Simulation summary

Cu adatom on a free-standing GaSe monolayer containing a single top-layer Se vacancy | RPBE on r2SCAN+rVV10 geometries (remark: not checked against measurements; leaving the opening costs more) | barrier to pass through the sheet from its deepest site: 1.22 eV
single Zr adatom on a free-standing pristine 1H-MoTe2 monolayer | r2SCAN+rVV10 (remark: not checked against measurements; the top is a crossing of two electronic states; assumes that the spin changes freely) | barrier to pass through the sheet from its deepest site: 3.66 eV
one Ru adatom on free-standing monolayer 1H-MoS2 with a 21.8° pentagon-heptagon tilt boundary containing S-S bonds | RPBE on r2SCAN+rVV10 geometries (remark: not checked against measurements; assumes that the spin changes freely; leaving the opening costs more) | barrier to pass through the sheet from its deepest site: 1.28 eV